Simulation summary

formula	symmetry	system	theory	Seebeck coefficient at 900 K and a hole concentration of 10²⁰ cm⁻³ in the constant relaxation time approximation [μV K⁻¹]	hole conductivity effective mass m*c (p = 10²⁰ cm⁻³, T = 900 K) [m0]	complexity factor (p-type, 10²⁰ carriers/cm³, 900 K)	p-type PF_max (900 K, τ = 10 fs) [μW/(cm K²)]	maximum p-type power factor along the best axis at 900 K (τ = 10 fs) [μW/(cm K²)]	best-to-worst-axis S²σ ratio at 900 K, at the hole concentration that maximizes the best-axis S²σ
germanium(II) telluride (GeTe)	Pnma, No. 62	temperature: 900, bands: hse06, doping: 20	Boltzmann transport at a constant relaxation time (r2SCAN's bands fitted to HSE06's, with spin-orbit coupling)	230	0.44	2.9	42.4	72.0	3.2